## gas-phase dissociative electron attachment e⁻ + GeHMe2 → GeHMe + CH3⁻
PBE0-D3(BJ)//ωB97X-D3(BJ) results
remark: not checked against measurements
0 K thermochemical limit for the reaction: 2.26 eV

## bare W(110), C atom (in CH3; bonded to 3 H, and to 3 W of the surface; one of 2 alike) of reacted GaMe3 (split into CH3Ga (on W) and 2 × CH3 (on W)), coverage 0.88 per nm²
r2SCAN+rVV10 results
remark: other products may be lower
C-H bond length (min): 1.11 Å
longest C-H bond distance: 1.12 Å
shortest C–W bond length to the surface: 2.24 Å
longest C–W(surf) bond length: 2.46 Å
Δz above the uppermost heavy atom of the adsorbate-free surface: 1.7 Å